Calculated properties

Crystal	Space group	System	Functional	Remark	Result
AgBi	Cmcm, no. 63	-	r2SCAN meta-GGA	-	mean density of states in a window of roughly ±0.2 eV centred on E_F 0.438 states/eV per atom; mean magnitude of the group velocity on the Fermi surface 9.749 10⁵ m/s
Fe4GaOs2Sn	Amm2, no. 38	ε_biax = -2.4% in the (010) plane	DFT-LDA	-	mean density of states in a window of roughly ±0.2 eV centred on E_F 1.156 states/eV per atom; spin polarization around the Fermi energy -29.71 %; maximum spin magnetic moment on a single atom 1.918 Bohr magnetons
Ba2Sr2Zn	I4/mmm	+2.25% uniaxial strain along [100], other dimensions held	AM05	-	mean density of states in a window of roughly ±0.2 eV centred on E_F 0.964 states/eV per atom; total energy per atom referenced to zero strain 2.673 meV atom⁻¹; tension-positive uniaxial stress 0.950 GPa
Pd2RuSi4W2	P3m1, no. 156	-	OFR2	-	mean density of states in a window of roughly ±0.2 eV centred on E_F 0.387 states/eV per atom
NiPdSi4Ta2	Pm, no. 6	-	HSE06 hybrid DFT	-	mean density of states in a window of roughly ±0.2 eV centred on E_F 0.268 states/eV per atom
Pt	R-3m	+1% biaxial strain in the (0001) plane	TM	-	mean density of states in a window of roughly ±0.2 eV centred on E_F 1.887 states/eV per atom; mean magnitude of the group velocity on the Fermi surface 3.306 10⁵ m/s; total energy per atom referenced to zero strain 4.165 meV atom⁻¹; average of the two in-plane principal stresses (tension taken as positive) 3.563 GPa
IrTa2W2	I4/mmm, no. 139	-	DFT (PBEsol)	-	mean density of states in a window of roughly ±0.2 eV centred on E_F 0.728 states/eV per atom; Voigt–Reuss–Hill shear modulus 81.38 GPa; modulus of elasticity (Hill average) 223.0 GPa; C11 362.6 GPa; C12 291.1 GPa; C13 214.4 GPa
Co5TaZn4	P4/mmm, no. 123	lattice parameters set to TaPd5Zn4 values	vdW-DF-cx	-	mean density of states in a window of roughly ±0.2 eV centred on E_F 1.472 states/eV per atom; spin polarization around the Fermi energy -59.71 %; maximum spin magnetic moment on a single atom 1.337 Bohr magnetons
MoTa8	I4/mmm, no. 139	-	GAM	-	mean density of states in a window of roughly ±0.2 eV centred on E_F 1.192 states/eV per atom
Ag5Ca4Sr	P4/mmm, no. 123	ε_biax = +0.5% in the (001) plane	HSE06 hybrid DFT	-	mean density of states in a window of roughly ±0.2 eV centred on E_F 0.608 states/eV per atom
C2GaNb4P	P-6m2, no. 187	at 1.5 GPa	AM05	-	mean density of states in a window of roughly ±0.2 eV centred on E_F 0.371 states/eV per atom
theta-dinickel silicide	P6_3/mmc, no. 194	-	r2SCAN meta-GGA	-	mean density of states in a window of roughly ±0.2 eV centred on E_F 0.534 states/eV per atom
Co4MoRhRuTa	Amm2, no. 38	-	HSE06 hybrid DFT	-	mean density of states in a window of roughly ±0.2 eV centred on E_F 0.450 states/eV per atom
Cd2Co3	P4/mmm, no. 123	-	DFT-LDA	-	mean density of states in a window of roughly ±0.2 eV centred on E_F 1.819 states/eV per atom; spin polarization around the Fermi energy -79.12 %; maximum spin magnetic moment on a single atom 1.769 Bohr magnetons
GaGe	F-43m, no. 216	-	rSCAN	-	mean density of states in a window of roughly ±0.2 eV centred on E_F 0.572 states/eV per atom; mean magnitude of the group velocity on the Fermi surface 7.831 10⁵ m/s
KRhCl6	R-3	-	DFT (PBEsol)	doubtful: a missing or small moment may come from starting with too little spin, or none	mean density of states in a window of roughly ±0.2 eV centred on E_F 0.982 states/eV per atom